First-principles data

Formula	Space group	Method	Result
Sr6PN2F3	C2/m	r2SCAN meta-GGA	average electron effective mass 0.40 m_0
GdDySe2I2	Pmm2	r²SCAN+rVV10 shifted to the HSE06 gap	long-wavelength refractive index 2.29; high-frequency dielectric constant 5.23; refractive index at a wavelength of 589 nm 2.43; optical anisotropy Δn in the long-wavelength limit 0.102; refractive-index anisotropy at 589 nm 0.150; Abbe number 11